Al3PAs2 (space group Imm2, No. 44); DFT (PBEsol); hole mass (harmonic mean over directions): 0.271 m_e; shear modulus (Hill average): 41.47 GPa; Young's modulus (Hill average): 105.5 GPa; Poisson's ratio (Hill average): 0.272; Vickers hardness (empirical estimate): 6.262 GPa